First-principles data

Task: estimate the HSE06 result for ScGaN2 (space group Cm).
Answer: volume 12.5 Å³ per atom

Q: What does SOGGA give for In5P2As2Sb (space group I-4m2, #119)?
A: The volume is 27.9 Å³ per atom.